Relaxed structures from a DFT study of these cases:
- a Si vacancy with added H near the interface of SiO2 on Si0.75Ge0.25(001) strained to Si
- a Si vacancy near the interface of SiO2 on Si0.75Ge0.25(001) strained to Si

They can include metastable forms and reference structures, such as a clean host or a free molecule. Learned potentials proposed many of the starting structures, and made any amorphous part.

A periodic cell (Ge20H7O69Si112, net moment 1 μB), relaxed in r2SCAN:
208
Lattice="10.8886 0 0 0 10.8886 0 0.5327 0.1803 30.2467" pbc="T T T"
O 2.803 8.232 0.125
O 8.317 2.743 0.233
Si 4.407 4.133 0.636
Si 1.644 7.14 0.571
Si 3.928 9.353 0.595
Si 1.272 1.324 0.695
Si 7.444 7.41 0.724
Si 9.137 9.132 0.714
Si 7.247 1.598 0.757
Si 9.428 3.816 0.821
Si 2.801 5.443 1.81
Si 2.818 0.073 1.939
Si 8.303 5.56 1.942
Si 0.085 8.238 1.942
Si 5.571 8.232 1.904
Si 5.68 2.795 2.051
Si 8.292 10.876 2.068
Si 10.925 2.646 2.159
Si 4.193 6.803 3.221
Si 4.203 1.429 3.298
Si 1.493 4.106 3.287
Si 9.682 6.844 3.344
Si 1.459 9.588 3.313
Si 6.991 4.186 3.38
Si 6.844 9.577 3.367
Si 9.607 1.305 3.493
Si 2.856 8.196 4.613
Ge 5.498 0.041 4.744
Si 2.863 2.789 4.676
Si 8.3 2.781 4.749
Ge 0.122 5.444 4.711
Ge 5.516 5.478 4.717
Si 8.279 8.22 4.681
Ge 0.113 10.847 4.817
Ge 1.509 1.426 6.116
Ge 6.912 1.427 6.129
Si 4.174 4.103 6.125
Si 9.653 4.096 6.13
Ge 1.512 6.857 6.082
Ge 6.924 6.874 6.115
Si 4.145 9.524 6.09
Si 9.589 9.507 6.166
Si 5.53 2.764 7.504
Si 11.004 2.77 7.505
Si 2.833 5.466 7.495
Si 8.29 5.456 7.472
Si 5.513 8.222 7.495
Si 10.984 8.167 7.49
Si 2.843 10.895 7.477
Si 8.267 10.92 7.519
Si 4.168 1.394 8.836
Si 6.938 4.094 8.83
Si 9.636 6.8 8.847
Si 1.477 9.53 8.816
Si 9.623 1.434 8.856
Si 1.495 4.089 8.869
Si 4.151 6.853 8.857
Si 6.885 9.56 8.862
Si 2.858 2.743 10.241
Ge 5.514 5.419 10.176
Si 2.799 8.21 10.247
Si 8.269 8.174 10.167
Ge 11.008 10.915 10.168
Si 8.297 2.806 10.259
Ge 10.982 5.412 10.258
Ge 5.492 10.929 10.254
Si 9.617 9.551 11.488
Ge 1.501 1.369 11.64
Ge 6.883 1.468 11.638
Si 4.198 4.082 11.641
Ge 6.893 6.794 11.565
Si 9.634 4.109 11.73
Ge 1.45 6.818 11.679
Si 4.11 9.573 11.653
Si 8.249 10.857 12.847
Si 5.532 8.21 12.9
Si 10.843 8.2 12.948
Si 11.002 2.677 13.04
Si 2.911 5.453 13.025
Si 5.549 2.817 13.113
Si 8.256 5.511 13.076
Si 2.793 10.882 13.124
Si 8.975 7.46 14.215
Si 7.147 9.292 14.188
Si 9.586 1.213 14.27
Si 1.596 4.003 14.312
Si 4.29 6.879 14.347
Si 4.295 1.314 14.444
Si 1.33 9.427 14.363
Si 6.969 4.162 14.515
H 9.374 7.169 15.627
Si 8.329 2.584 15.682
Si 2.763 8.094 15.659
Si 10.536 10.42 15.664
Si 3.084 2.865 15.807
Ge 11.159 5.214 15.849
Ge 5.725 10.704 15.759
Ge 5.869 5.86 15.892
O 0.422 0.282 16.9
O 2.231 2.167 17.04
Si 10.063 3.455 16.967
Si 4.238 4.58 17.041
Si 4.003 9.539 16.984
Si 7.269 1.064 17.144
Si 1.812 6.497 17.108
Si 8.912 9.311 17.219
Si 0.713 1.767 17.471
O 3.038 5.536 17.636
Ge 7.145 7.449 17.561
H 3.152 10.606 17.578
O 8.256 10.754 17.709
H 9.62 3.845 18.319
O 4.973 3.87 18.302
O 6.791 1.968 18.423
O 1.109 7.163 18.417
O 9.894 8.801 18.435
Si 5.328 8.582 18.621
O 0.607 1.606 19.061
Si 6.295 3.369 19.076
O 7.465 4.505 19.074
O 9.647 6.256 19.212
Si 10.632 7.554 19.18
Si 8.027 6.02 19.371
O 5.824 9.915 19.459
O 4.715 7.543 19.744
Si 10.964 1.264 20.524
O 5.821 3.096 20.584
O 9.341 1.13 20.696
O 11.046 8.061 20.659
O 0.694 10.707 20.949
O 7.787 6.313 20.964
Si 5.595 10.415 20.985
O 4.619 0.799 21.102
O 3.222 2.971 21.256
O 0.575 2.499 21.411
Si 4.546 7.654 21.358
Si 4.695 2.368 21.486
Si 10.919 9.377 21.593
O 7.027 10.865 21.563
O 3.033 7.214 21.726
Si 8.591 0.207 21.813
O 1.562 4.907 21.833
O 4.903 9.182 21.789
O 9.334 9.655 21.828
Si 1.823 3.298 22.025
O 5.541 6.669 22.154
Si 7.04 6.127 22.392
Si 2.362 6.058 22.639
O 7.026 4.572 22.858
O 5.212 2.593 23.007
O 0.765 9.123 23
O 8.767 0.918 23.248
O 3.556 5.268 23.396
O 1.842 2.776 23.546
O 7.708 7.003 23.584
Si 6.247 3.528 23.83
O 1.429 6.716 23.773
H 2.309 3.264 24.231
Si 0.677 8.072 24.217
O 10.039 7.707 24.51
O 7.26 2.567 24.636
Si 8.14 1.212 24.698
O 5.427 4.392 24.931
Si 4.01 5.157 24.931
Si 8.578 7.227 24.931
O 7.227 10.825 25.15
O 1.338 8.7 25.531
O 2.839 4.265 25.62
O 4.126 6.623 25.575
O 9.383 1.462 25.702
O 8.674 5.814 25.733
O 7.97 8.383 25.901
O 5.458 8.89 25.98
H 2.861 10.643 26.096
Si 6.917 9.59 26.158
O 0.777 2.763 26.402
Si 4.573 7.716 26.679
Si 2.162 9.49 26.672
Si 10.175 2.272 26.848
Si 2.061 3.615 26.879
O 9.338 3.622 27.194
Si 8.955 5.2 27.205
O 3.254 8.434 27.286
O 3.118 2.635 27.605
O 5.269 4.208 27.664
O 6.969 10.225 27.656
O 5.422 6.893 27.799
O 1.127 10.015 27.803
O 5.398 1.493 27.944
O 1.658 4.832 27.85
O 10.184 6.048 27.873
O 10.354 1.228 28.081
O 7.606 5.378 28.071
Si 4.58 2.852 28.253
Si 6.025 5.487 28.346
Si 6.165 0.273 28.703
Si 0.568 5.582 28.771
Si 11.021 10.814 28.792
O 9.91 9.783 29.382
O 1.34 6.806 29.49
H 7.701 7.358 29.534
O 5.094 10.236 29.498
O 7.212 0.973 29.704
O 4.443 3.128 29.844
O 10.893 4.514 29.836
H 2.329 2.447 29.95
O 5.773 5.394 29.95
O 0.924 0.395 30.116

A periodic cell (Ge20H7O69Si112, charge -1), relaxed in r2SCAN:
208
Lattice="10.8886 0 0 0 10.8886 0 0.5327 0.1803 30.2467" pbc="T T T"
O 2.821 8.224 0.125
O 8.33 2.734 0.235
Si 4.42 4.131 0.644
Si 1.662 7.135 0.583
Si 3.942 9.346 0.605
Si 1.287 1.315 0.703
Si 7.461 7.404 0.744
Si 9.154 9.128 0.735
Si 7.258 1.591 0.765
Si 9.438 3.804 0.833
Si 2.815 5.437 1.824
Si 2.832 0.063 1.95
Si 5.584 8.228 1.919
Si 8.319 5.548 1.956
Si 0.107 8.23 1.956
Si 5.694 2.79 2.057
Si 8.302 10.872 2.083
Si 0.046 2.632 2.169
Si 4.208 6.797 3.238
Si 4.22 1.42 3.307
Si 1.505 4.095 3.298
Si 1.478 9.58 3.331
Si 7.006 4.175 3.395
Si 9.711 6.823 3.351
Si 6.857 9.572 3.386
Si 9.618 1.297 3.511
Si 2.874 8.19 4.636
Si 2.879 2.78 4.682
Ge 0.142 5.43 4.74
Ge 5.532 5.47 4.731
Si 8.306 8.203 4.674
Ge 5.51 0.039 4.768
Si 8.313 2.772 4.77
Ge 0.129 10.839 4.832
Ge 1.529 1.422 6.126
Si 4.186 4.092 6.134
Ge 1.536 6.851 6.109
Ge 6.96 6.865 6.112
Si 4.159 9.519 6.119
Ge 6.926 1.423 6.16
Si 9.666 4.078 6.159
Si 9.61 9.479 6.166
Si 0.132 2.745 7.53
Si 5.538 2.77 7.53
Si 8.304 5.45 7.493
Si 2.861 5.455 7.517
Si 5.561 8.215 7.491
Si 11.005 8.162 7.517
Si 2.846 10.895 7.505
Si 8.282 10.878 7.514
Si 9.645 1.359 8.849
Si 4.228 6.838 8.846
Si 4.18 1.391 8.861
Si 1.502 4.088 8.886
Si 6.948 4.1 8.861
Si 9.653 6.793 8.868
Si 1.488 9.53 8.857
Si 6.907 9.547 8.892
Si 8.302 2.726 10.199
Si 2.908 8.225 10.202
Si 8.29 8.16 10.205
Si 2.865 2.747 10.258
Ge 10.994 5.412 10.284
Ge 5.564 5.452 10.253
Ge 5.509 10.926 10.277
Ge 10.985 10.866 10.255
Ge 1.564 6.862 11.597
Si 9.561 9.518 11.613
Ge 1.501 1.375 11.661
Ge 6.911 1.449 11.658
Si 9.605 4.011 11.655
Si 4.2 4.094 11.663
Ge 6.922 6.864 11.679
Si 4.167 9.557 11.697
Si 10.994 8.206 12.918
Si 8.219 5.359 13.003
Si 2.918 5.479 13.046
Si 8.163 10.821 12.97
Si 11.002 2.689 13.058
Si 5.542 2.807 13.101
H 10.933 5.488 13.106
Si 5.623 8.317 13.054
Si 2.807 10.891 13.116
Si 10.072 6.349 13.987
Si 9.59 1.212 14.265
Si 4.225 1.379 14.445
Si 1.581 4.043 14.366
Si 4.31 6.909 14.358
Si 1.37 9.455 14.39
Si 6.941 4.132 14.521
Si 7.104 9.408 14.523
Si 8.312 2.569 15.674
Si 2.793 8.118 15.688
Si 10.539 10.427 15.664
Si 3.051 2.897 15.796
Ge 5.575 10.835 15.774
Ge 11.104 5.3 15.874
Ge 5.86 5.85 15.886
O 0.401 0.321 16.903
Si 10.022 3.491 16.945
Si 4.225 4.573 17.029
Si 8.838 9.256 17.014
Si 3.973 9.582 17.048
Si 7.207 1.058 17.12
O 2.213 2.203 17.055
Si 1.81 6.526 17.111
Si 0.686 1.812 17.451
Ge 7.152 7.397 17.524
O 3.006 5.52 17.625
O 8.17 10.684 17.579
H 3.053 10.516 17.755
O 4.97 3.855 18.288
H 9.588 3.862 18.305
O 9.828 8.755 18.278
O 6.813 1.948 18.449
O 1.1 7.174 18.425
Si 5.362 8.571 18.605
O 0.545 1.673 19.047
Si 6.286 3.349 19.072
O 7.458 4.479 19.108
Si 10.575 7.574 19.099
O 9.624 6.251 19.199
Si 8.003 6.008 19.366
O 5.873 9.886 19.479
O 4.734 7.539 19.74
Si 10.914 1.301 20.502
O 5.787 3.083 20.579
O 10.964 8.115 20.579
O 9.292 1.167 20.696
O 0.643 10.74 20.915
O 7.791 6.295 20.976
Si 5.587 10.408 20.982
O 4.587 0.779 21.082
O 3.189 2.949 21.266
Si 4.552 7.649 21.346
O 0.534 2.51 21.421
Si 4.667 2.347 21.474
Si 10.869 9.402 21.539
O 6.988 10.905 21.605
O 3.035 7.21 21.711
Si 8.558 0.238 21.816
O 1.55 4.91 21.823
O 4.898 9.176 21.794
O 9.292 9.684 21.822
Si 1.792 3.299 22.023
O 5.536 6.666 22.164
Si 7.034 6.113 22.389
Si 2.351 6.062 22.621
O 7.005 4.557 22.863
O 0.736 9.121 22.935
O 5.188 2.572 22.999
O 8.764 0.937 23.257
O 3.534 5.268 23.393
O 1.8 2.795 23.553
O 7.707 6.98 23.592
O 1.413 6.73 23.749
Si 6.22 3.51 23.822
H 2.279 3.284 24.228
Si 0.667 8.096 24.171
O 10.034 7.74 24.507
O 7.229 2.555 24.645
Si 8.13 1.215 24.704
O 5.399 4.372 24.926
Si 3.995 5.156 24.924
Si 8.583 7.226 24.927
O 7.233 10.815 25.155
O 1.353 8.749 25.465
O 2.821 4.275 25.624
O 4.13 6.621 25.566
O 9.368 1.477 25.713
O 8.713 5.816 25.733
O 7.958 8.367 25.906
O 5.45 8.894 25.992
H 2.871 10.661 26.118
Si 6.915 9.583 26.164
O 0.774 2.76 26.421
Si 2.152 9.499 26.649
Si 4.56 7.714 26.676
Si 10.169 2.274 26.861
Si 2.061 3.615 26.887
O 9.338 3.628 27.213
Si 8.965 5.21 27.212
O 3.228 8.425 27.263
O 3.128 2.638 27.603
O 5.282 4.205 27.664
O 6.974 10.221 27.66
O 5.4 6.891 27.804
O 1.097 10.002 27.77
O 1.662 4.83 27.862
O 10.191 6.05 27.893
O 5.404 1.489 27.951
O 10.345 1.222 28.087
O 7.604 5.403 28.056
Si 4.59 2.852 28.256
Si 6.025 5.492 28.346
Si 6.172 0.269 28.711
Si 0.576 5.579 28.789
Si 11.025 10.808 28.79
O 9.922 9.782 29.401
O 1.352 6.801 29.503
O 5.103 10.231 29.504
H 7.72 7.356 29.553
O 7.223 0.969 29.707
O 4.454 3.131 29.846
O 10.904 4.505 29.846
H 2.349 2.453 29.976
O 5.784 5.393 29.951
O 0.966 0.39 30.088

A periodic cell (Ge20H7O69Si112, charge +1), relaxed in r2SCAN:
208
Lattice="10.8886 0 0 0 10.8886 0 0.5327 0.1803 30.2467" pbc="T T T"
O 2.808 8.226 0.13
O 8.323 2.737 0.235
Si 4.406 4.128 0.63
Si 1.647 7.135 0.567
Si 3.932 9.348 0.592
Si 1.272 1.316 0.693
Si 7.444 7.402 0.721
Si 9.137 9.124 0.71
Si 7.25 1.593 0.751
Si 9.434 3.81 0.816
Si 2.803 5.438 1.809
Si 2.82 0.066 1.937
Si 8.306 5.552 1.938
Si 0.086 8.231 1.939
Si 5.574 8.226 1.903
Si 5.682 2.789 2.045
Si 8.294 10.868 2.066
Si 0.043 2.642 2.157
Si 4.196 6.796 3.217
Si 4.208 1.421 3.292
Si 1.496 4.101 3.284
Si 9.688 6.832 3.337
Si 1.463 9.579 3.308
Si 6.995 4.176 3.374
Si 6.848 9.569 3.365
Si 9.611 1.298 3.486
Si 2.86 8.188 4.611
Ge 5.5 0.034 4.742
Si 2.867 2.78 4.669
Si 8.303 2.771 4.745
Ge 0.125 5.434 4.712
Ge 5.521 5.469 4.71
Si 8.286 8.208 4.674
Ge 0.115 10.837 4.811
Ge 1.514 1.414 6.105
Ge 6.917 1.416 6.127
Si 4.18 4.093 6.115
Si 9.656 4.081 6.128
Ge 1.518 6.848 6.078
Ge 6.933 6.861 6.106
Si 4.15 9.514 6.087
Si 9.597 9.493 6.157
Si 11.007 2.749 7.502
Si 5.532 2.757 7.5
Si 8.293 5.441 7.471
Si 2.84 5.454 7.488
Si 5.524 8.209 7.485
Si 10.993 8.158 7.49
Si 2.843 10.886 7.475
Si 8.27 10.9 7.509
Si 4.168 1.387 8.829
Si 9.627 1.402 8.847
Si 6.938 4.083 8.831
Si 4.168 6.84 8.844
Si 9.639 6.79 8.839
Si 1.481 9.525 8.819
Si 1.5 4.074 8.854
Si 6.892 9.544 8.857
Si 2.86 2.737 10.238
Si 8.292 2.768 10.241
Ge 5.519 5.415 10.186
Ge 10.988 5.397 10.244
Si 2.826 8.204 10.231
Si 8.274 8.159 10.167
Ge 5.493 10.917 10.244
Ge 11.004 10.894 10.187
Si 9.619 9.512 11.513
Ge 1.508 1.359 11.638
Ge 6.882 1.438 11.637
Si 4.202 4.069 11.641
Ge 1.491 6.794 11.637
Ge 6.914 6.787 11.581
Si 9.644 4.06 11.686
Si 4.128 9.564 11.653
Si 5.548 8.204 12.926
Si 10.9 8.153 12.928
Si 8.244 10.824 12.87
Si 10.991 2.659 13.036
Si 8.264 5.438 13.036
Si 2.922 5.455 13.026
Si 5.55 2.801 13.108
Si 2.795 10.869 13.118
Si 9.115 7.287 14.202
Si 7.094 9.333 14.246
Si 9.574 1.206 14.27
Si 1.529 4.058 14.292
Si 4.246 1.346 14.433
Si 4.292 6.877 14.363
Si 1.331 9.424 14.357
Si 6.952 4.154 14.512
H 9.931 6.535 15.469
Si 8.308 2.58 15.672
Si 2.782 8.127 15.664
Si 10.538 10.427 15.656
Si 3.046 2.922 15.819
Ge 5.682 10.754 15.792
Ge 11.149 5.255 15.929
Ge 5.88 5.869 15.9
O 0.452 0.337 16.841
Si 10.008 3.475 16.983
Si 4.238 4.605 17.049
Si 3.998 9.563 17.021
O 2.221 2.236 17.075
Si 1.834 6.579 17.149
Si 7.259 1.082 17.16
Si 8.93 9.321 17.226
Si 0.705 1.8 17.471
O 3.011 5.546 17.627
Ge 7.169 7.452 17.556
H 3.123 10.597 17.639
O 8.25 10.761 17.688
O 4.965 3.877 18.299
H 9.578 3.85 18.341
O 6.8 1.992 18.435
O 1.118 7.217 18.452
O 9.897 8.83 18.458
Si 5.355 8.596 18.632
O 0.531 1.601 19.041
Si 6.288 3.39 19.09
O 7.457 4.529 19.071
O 9.655 6.277 19.212
Si 10.63 7.586 19.218
Si 8.034 6.034 19.389
O 5.848 9.929 19.463
O 4.739 7.546 19.737
Si 10.937 1.282 20.532
O 5.812 3.12 20.59
O 9.318 1.149 20.714
O 11.036 8.085 20.693
O 7.797 6.319 20.976
Si 5.594 10.431 20.992
O 0.68 10.732 20.956
O 4.618 0.816 21.084
O 3.218 2.985 21.255
O 0.571 2.533 21.374
Si 4.55 7.66 21.356
Si 4.688 2.381 21.493
Si 10.912 9.407 21.625
O 7.017 10.879 21.584
O 3.036 7.219 21.704
Si 8.578 0.226 21.84
O 1.559 4.928 21.821
O 4.893 9.194 21.776
O 9.326 9.677 21.85
Si 1.815 3.319 22.017
O 5.547 6.679 22.148
Si 7.04 6.132 22.406
Si 2.361 6.074 22.632
O 7.02 4.575 22.861
O 5.211 2.595 23.01
O 0.767 9.159 23.025
O 8.76 0.943 23.267
O 3.551 5.281 23.391
O 1.814 2.788 23.532
O 7.704 7.008 23.593
Si 6.241 3.535 23.841
O 1.433 6.742 23.76
H 2.278 3.266 24.227
Si 0.677 8.087 24.228
O 10.038 7.712 24.5
Si 8.127 1.221 24.719
O 7.248 2.577 24.656
O 5.415 4.404 24.931
Si 3.996 5.163 24.931
Si 8.582 7.233 24.938
O 7.214 10.829 25.152
O 2.825 4.26 25.606
O 4.104 6.625 25.583
O 1.331 8.697 25.552
O 9.368 1.46 25.726
O 8.679 5.82 25.738
O 7.976 8.392 25.904
O 5.459 8.882 25.976
H 2.856 10.646 26.093
Si 6.913 9.589 26.159
O 0.772 2.757 26.404
Si 4.568 7.717 26.682
Si 2.163 9.497 26.682
Si 10.171 2.273 26.861
Si 2.056 3.612 26.873
O 9.339 3.627 27.206
Si 8.955 5.205 27.21
O 3.258 8.446 27.297
O 3.117 2.637 27.599
O 5.269 4.206 27.664
O 6.964 10.221 27.657
O 1.656 4.832 27.843
O 5.417 6.892 27.801
O 1.134 10.026 27.815
O 5.396 1.492 27.946
O 10.181 6.052 27.884
O 10.355 1.234 28.099
O 7.604 5.382 28.075
Si 4.577 2.852 28.249
Si 6.023 5.487 28.344
Si 6.163 0.272 28.701
Si 0.57 5.58 28.768
Si 11.019 10.815 28.8
O 9.907 9.777 29.382
O 1.346 6.802 29.49
H 7.698 7.351 29.533
O 5.095 10.236 29.502
O 7.214 0.969 29.703
O 4.436 3.126 29.843
O 10.904 4.511 29.838
H 2.327 2.428 29.938
O 5.771 5.393 29.951
O 0.909 0.383 30.139

A periodic cell (Ge20H7O69Si112, charge -1), relaxed in r2SCAN:
208
Lattice="10.8886 0 0 0 10.8886 0 0.5327 0.1803 30.2467" pbc="T T T"
O 2.828 8.217 0.13
O 8.336 2.729 0.24
Si 4.43 4.131 0.646
Si 1.669 7.128 0.589
Si 3.949 9.34 0.609
Si 1.296 1.308 0.702
Si 7.473 7.399 0.747
Si 9.163 9.126 0.738
Si 7.263 1.587 0.767
Si 9.448 3.798 0.837
Si 2.825 5.432 1.829
Si 5.595 8.223 1.922
Si 2.839 0.058 1.954
Si 8.333 5.544 1.96
Si 0.115 8.226 1.961
Si 5.703 2.788 2.061
Si 8.308 10.867 2.087
Si 0.055 2.623 2.171
Si 4.22 6.791 3.241
Si 4.23 1.416 3.312
Si 1.517 4.085 3.301
Si 1.488 9.572 3.335
Si 7.019 4.17 3.398
Si 9.72 6.82 3.361
Si 6.867 9.566 3.392
Si 9.628 1.289 3.515
Si 2.887 8.184 4.639
Si 2.891 2.773 4.691
Ge 0.157 5.422 4.743
Ge 5.547 5.465 4.734
Si 8.315 8.2 4.688
Ge 5.521 0.034 4.773
Si 8.326 2.767 4.773
Ge 0.14 10.832 4.835
Ge 1.541 1.409 6.132
Si 4.205 4.086 6.14
Ge 1.554 6.842 6.112
Ge 6.967 6.858 6.125
Si 4.171 9.511 6.124
Ge 6.942 1.418 6.163
Si 9.682 4.07 6.162
Si 9.626 9.477 6.178
Si 0.144 2.733 7.534
Si 5.559 2.766 7.537
Si 8.323 5.443 7.496
Si 2.884 5.452 7.523
Si 0.135 8.153 7.521
Si 5.566 8.208 7.506
Si 2.859 10.883 7.513
Si 8.297 10.88 7.525
Si 4.2 1.381 8.859
Si 9.655 1.36 8.872
Si 1.526 4.074 8.875
Si 6.967 4.103 8.868
Si 4.231 6.838 8.875
Si 9.669 6.789 8.873
Si 1.5 9.517 8.87
Si 6.923 9.54 8.895
Si 2.887 2.737 10.249
Si 8.315 2.737 10.225
Si 2.902 8.215 10.245
Si 8.306 8.156 10.21
Ge 11.022 5.398 10.267
Ge 5.598 5.462 10.267
Ge 10.989 10.844 10.265
Ge 5.525 10.915 10.277
Ge 1.533 1.345 11.638
Si 4.236 4.079 11.645
Ge 1.56 6.814 11.623
Si 9.587 9.476 11.638
Ge 6.931 1.43 11.662
Si 9.665 4.01 11.658
Ge 6.982 6.848 11.706
Si 4.205 9.539 11.714
Si 11.035 2.663 13.022
Si 8.336 5.368 13.028
Si 2.961 5.464 13.021
Si 10.985 8.112 12.956
Si 8.19 10.813 12.981
Si 5.564 2.802 13.099
Si 5.67 8.308 13.083
Si 2.823 10.873 13.111
Si 9.601 1.236 14.256
Si 1.585 4.046 14.287
Si 9.761 6.664 14.343
Si 4.2 1.407 14.435
Si 4.316 6.912 14.354
Si 1.361 9.446 14.368
Si 6.967 4.147 14.497
Si 7.064 9.5 14.582
H 8.874 7.484 15.206
Si 10.529 10.439 15.642
Si 8.305 2.582 15.664
Ge 11.111 5.306 15.741
Si 2.793 8.13 15.672
Si 3.016 2.92 15.771
Ge 5.513 10.899 15.809
Ge 5.857 5.846 15.876
O 0.385 0.325 16.89
Si 10.034 3.525 16.885
Si 8.758 9.286 16.924
O 2.187 2.218 17.027
Si 4.209 4.576 17.005
Si 1.79 6.515 17.047
Si 7.189 1.089 17.122
Si 3.934 9.598 17.063
Si 0.659 1.824 17.426
Ge 7.102 7.415 17.519
O 2.99 5.527 17.59
O 8.143 10.71 17.568
H 2.979 10.507 17.754
H 9.621 3.959 18.233
O 9.779 8.748 18.165
O 4.945 3.854 18.267
O 1.043 7.155 18.342
O 6.805 1.971 18.455
Si 5.328 8.586 18.613
O 0.503 1.702 19.023
Si 10.53 7.595 19.014
Si 6.262 3.371 19.065
O 7.433 4.498 19.091
O 9.582 6.275 19.17
Si 7.966 6.031 19.352
O 5.855 9.898 19.484
O 4.707 7.557 19.756
Si 10.887 1.332 20.484
O 10.944 8.166 20.478
O 5.756 3.116 20.571
O 9.267 1.194 20.694
O 0.622 10.774 20.897
O 7.768 6.307 20.966
Si 5.571 10.429 20.983
O 4.571 0.802 21.07
O 3.167 2.966 21.268
O 0.511 2.544 21.397
Si 4.539 7.672 21.363
Si 4.646 2.368 21.468
Si 10.848 9.416 21.481
O 6.969 10.931 21.61
O 3.025 7.229 21.733
Si 8.543 0.249 21.806
O 1.534 4.935 21.826
O 4.881 9.202 21.804
O 9.272 9.692 21.778
Si 1.766 3.321 22.017
O 5.53 6.695 22.181
Si 7.026 6.128 22.387
Si 2.342 6.075 22.633
O 6.993 4.57 22.856
O 0.716 9.095 22.868
O 5.174 2.585 22.991
O 8.769 0.919 23.259
O 3.524 5.267 23.394
O 1.758 2.812 23.545
O 7.72 6.984 23.587
Si 6.214 3.517 23.811
O 1.411 6.742 23.768
Si 0.664 8.122 24.145
H 2.255 3.283 24.22
O 10.036 7.775 24.516
O 7.226 2.556 24.623
Si 8.124 1.214 24.698
O 5.398 4.373 24.924
Si 3.991 5.151 24.923
Si 8.59 7.239 24.924
O 7.221 10.82 25.156
O 1.367 8.825 25.405
O 2.823 4.262 25.622
O 4.124 6.616 25.565
O 9.356 1.482 25.715
O 8.732 5.831 25.731
O 7.948 8.371 25.904
O 5.44 8.896 25.995
H 2.893 10.692 26.15
Si 6.906 9.586 26.163
O 0.771 2.753 26.421
Si 2.151 9.523 26.63
Si 4.546 7.715 26.672
Si 10.162 2.277 26.861
Si 2.056 3.611 26.887
O 9.34 3.637 27.212
Si 8.965 5.218 27.211
O 3.205 8.425 27.241
O 3.12 2.64 27.615
O 5.272 4.208 27.664
O 1.079 10.004 27.747
O 6.97 10.222 27.66
O 1.653 4.834 27.85
O 5.381 6.895 27.808
O 10.183 6.055 27.912
O 5.401 1.49 27.955
O 7.593 5.41 28.038
O 10.335 1.225 28.089
Si 4.586 2.853 28.26
Si 6.016 5.496 28.342
Si 6.172 0.27 28.713
Si 0.575 5.576 28.792
Si 11.024 10.81 28.782
O 9.929 9.784 29.405
O 1.359 6.792 29.511
O 5.105 10.229 29.508
H 7.733 7.346 29.557
O 7.224 0.969 29.709
O 10.914 4.494 29.848
O 4.462 3.13 29.85
O 5.789 5.393 29.949
H 2.364 2.457 29.989
O 0.984 0.391 30.069
